DFT results

PBE run on ordered Ta0.25Nb0.75P in Pm, ε_[001] = +1%, uniaxial finished: density of states within about 0.2 eV of the Fermi energy = 0.717 states/eV per atom, energy relative to the unstrained structure = 1.085 meV per atom, uniaxial stress σ (positive in tension) = 1.921 GPa